According to DD-PBE0, Cl on O's site in amorphous InGaZnO4 (mean over sites) (remark: a learned potential made the glass; not checked against measurements; some of its traps are shallow in r2SCAN, and may ionise in a larger cell) has a trap depth E$_c$ − E$_t$ (+1/-1) of -0.34 eV.

According to HISS, a single H trapped at an O vacancy in amorphous In–Si–O with an In:Si cation ratio of 5:1 (mean value over the sites) (remark: a learned potential made the glass; not checked against measurements; some of its traps are shallow in r2SCAN, and may ionise in a larger cell; leaves out sites that trap nothing; at some sites another trap is over 1 eV lower) has a trap depth E$_c$ − E$_t$ (+1/-1) of -0.70 eV and a trap depth below E$_C$ of the (+1/-1) level, after any downhill migration hop in each charge state of -0.84 eV.